Calculated properties

Crystal & Symmetry & Functional & Result \\
\hline
Ag3RuO4 & P4122 & r2SCAN shifted to the HSE06 gap & theoretical onset energy in excess of the band gap E_g 0.10 eV; direct absorption onset at α = 10 μm⁻¹ 1.78 eV; α_dir(589 nm) 20 per μm; theoretical maximum power conversion efficiency of a 0.5 μm thick solar cell from direct absorption 28.4 % \\
RbRhVCl6 & P312 & r2SCAN+U+rVV10 shifted to the HSE06 gap & theoretical onset energy in excess of the band gap E_g 0.03 eV; direct absorption onset at α = 10 μm⁻¹ 2.05 eV; α_dir(589 nm) 17 per μm; theoretical maximum power conversion efficiency of a 0.5 μm thick solar cell from direct absorption 9.9 % \\
Cs3Ge2Br3Cl4 & Imm2 & r2SCAN+rVV10 shifted to the HSE06 gap & theoretical onset energy in excess of the band gap E_g 0.00 eV; direct absorption onset at α = 10 μm⁻¹ 2.45 eV \\
Mg3BiSb & P-1 & r2SCAN+rVV10 shifted to the HSE06 gap & theoretical onset energy in excess of the band gap E_g 0.48 eV; direct absorption onset at α = 10 μm⁻¹ 2.48 eV; α_dir(589 nm) 3.5 per μm; theoretical maximum power conversion efficiency of a 0.5 μm thick solar cell from direct absorption 20.8 % \\